DFT results

Sr₃CaMg₂Se₆ (No. 5) by r2SCAN (remark: doubtful: the cell and its end members may not have kept one structure) → energy of mixing from Ca2MgSe3 and Sr2MgSe3 in the Immm structure 4.871 meV/atom